First-principles data

Calculations on BaCuGe2 (R-3m, no. 166) with DFT-r2SCAN yield a theoretical density of 6.275 g/cm^3, a mean nearest-neighbour distance of 2.718 Å, an a of 4.147 Å, a length of lattice vector c of 18.45 Å and a mean bond length between the Cu site and its 6 nearest neighbours of 2.522 Å. With DFT (LDA), we obtain for Fe2Sb3 (R-3c, no. 167) an average DOS within approximately ±0.2 eV of the Fermi level of 0.895 states/eV per atom, a spin polarization around the Fermi energy of -7.71 % and a max. atomic spin moment m_s of 0.170 Bohr magnetons. With DFT-r2SCAN, we obtain for Zr3TiCo4Ge4 (Pm, no. 6) (uniaxially strained by +1.6% along [100]) an a of 6.575 Å, a b of 3.877 Å, a length of lattice vector c of 7.081 Å, a theoretical density of 7.801 g/cm^3, a mean nearest-neighbour distance of 2.476 Å and a minimum distance from Zr to its nearest neighbors of 2.682 Å. Calculations on Ir2Pt (P-3m1, no. 164) with r2SCAN+SOC yield an average DOS within approximately ±0.2 eV of the Fermi level of 1.069 states/eV per atom. With revPBE0, we obtain for ScSb3Se4Te2 (Cm, no. 8) a calculated min. direct gap of 1.776 eV. Calculations on CaRuO4 (I41/amd) (-2% biaxial strain in the (001) plane) with DFT-r2SCAN yield an a of 7.229 Å, a length of lattice vector c of 6.610 Å, a theoretical density of 3.945 g/cm^3, a mean nearest-neighbour distance of 1.859 Å, a minimum distance from Ru to its nearest neighbors of 1.767 Å and a longest Ru–X distance (X = first-shell neighbor) of 1.767 Å. Calculations on Ni2ZnSn4 (R-3m, no. 166) with DFT-r2SCAN yield an average DOS within approximately ±0.2 eV of the Fermi level of 0.365 states/eV per atom. Calculations on MnCoPt6Ni6 (Cm, no. 8) with MACE-MPA-0 (machine-learned potential) yield a bulk modulus B_0 of 214 GPa. Calculations on K2GeBr4 (I4/mmm, no. 139) with DFT-r2SCAN yield a formation energy of -1.46 eV per atom. With MACE-MPA-0 (machine-learned potential), we obtain for Cr2C (dichromium carbide) (I4/mcm, no. 140) a cell volume per atom of 8.7 Å^3/atom. With DFT-r2SCAN, we obtain for Pb2CGe (R3m, no. 160) (uniaxially strained by +1.5% along [0001]) an average lateral strain of -0.389 %. With r2SCAN-L, we obtain for TiMn2Ga (Fm-3m) (on the lattice of TiRu2Ga) (remark: doubtful) a magnetic moment of 0.79 μB per atom. With DFT-r2SCAN, we obtain for Pd2NiIn (P4/mmm, no. 123) an elastic stiffness constant C12 of 128.2 GPa, an elastic stiffness constant C13 of 140.7 GPa, an elastic stiffness constant C33 of 209.5 GPa, an elastic stiffness constant C44 of 79.06 GPa, a max. atomic spin moment m_s of 0.636 Bohr magnetons and a Poisson's ratio (Voigt–Reuss–Hill average) of 0.341. With RPA@PBEsol, we obtain for CoGa2 (P4/mmm) (remark: doubtful: it includes the strain energy of another functional's geometry) a formation energy of -0.24 eV per atom. With PBE+U, we obtain for BaTmFe4O7 (P1, no. 1) a cell volume per atom of 14.2 Å^3/atom. Measurements on AlN (zinc blende, F-43m) at ambient pressure find a band gap of 5.34 eV (indirect). With GW (G0W0@HSE06), we obtain for zinc-blende aluminum nitride (at p = 9 GPa) a calculated band gap of 5.43 eV. With DFT-PBEsol, we obtain for Zn4O3S (I-42m, no. 121) (under uniaxial strain of +1.6% in the [110] direction, other dimensions fixed) an effective mass of electrons of 0.12 m₀. Calculations on Nb2Re2S5Te3 (P3m1) (+2% biaxial strain in the (0001) plane) with HSE06+D3(BJ) yield a calculated band gap of 0.00 eV. With WC, we obtain for AuPb4P2 (C2/m) an average DOS within approximately ±0.2 eV of the Fermi level of 0.350 states/eV per atom. With mBJ, we obtain for CrGaF6 (R-3, no. 148) a calculated band gap of 4.71 eV. Experimentally, SeO3 (P-421c) has a density of 3.44 g/cm³. With DFT-r2SCAN, we obtain for SeO3 (selenium trioxide) (R-3c, no. 167) a theoretical density of 5.521 g/cm^3, a mean nearest-neighbour distance of 1.813 Å, an a of 4.650 Å, a length of lattice vector c of 12.23 Å and a mean bond length between the Se site and its 6 nearest neighbours of 1.813 Å. With WC, we obtain for Cs2Hg2Te3 (C2/m, no. 12) (remark: doubtful) a hole eff. mass (directional harmonic avg.) of 0.336 m₀. Calculations on Pb2SnTiO6 (P4/mmm, no. 123) with SevenNet-0+D3(BJ) (machine-learned potential) yield a softest optical mode frequency at q = 0 (negative if unstable) of -185.3 cm-1. With N12, we obtain for Sc6Zn5Al (Cmmm, no. 65) an average DOS within approximately ±0.4 eV of the Fermi level of 0.798 states/eV per atom.